Computed values

(CH3)3CNH2* → CH3C(CH2)(CH3)NH2* + H* on EtCp-precovered Mo(110) (2.3 EtCp/nm²), periodic surface cell of 1.75 square nanometres by optB88-vdW//rev-vdW-DF2 (remark: the same calculation in rev-vdW-DF2 missed its lab check on clean surfaces' barriers; the clean surface's cell may differ in width) -> change in apparent activation energy relative to the clean surface, both measured from the gas phase 0.65 eV